tetragonal HfZrC2 (hafnium zirconium carbide) (P4/mmm)
functional: MACE-MPA-0 (machine-learned potential)
formation energy: -0.95 eV per atom